Calculated properties

Sr2Rh4SnSb3 (P-4m2); r²SCAN; formation energy: -0.77 eV per atom
monoclinic Ir2Sr3O7 (P2/c, #13); r2SCAN+rVV10; shear modulus: 54 GPa; Young's modulus: 146 GPa
Ti4N5 (I4/m); r²SCAN; adsorption energy of Cl less that of OH by r2SCAN: -0.466 eV
cubic SnZn12Mg3S16 (I-43m, #217); evGW0; calculated band gap: 2.42 eV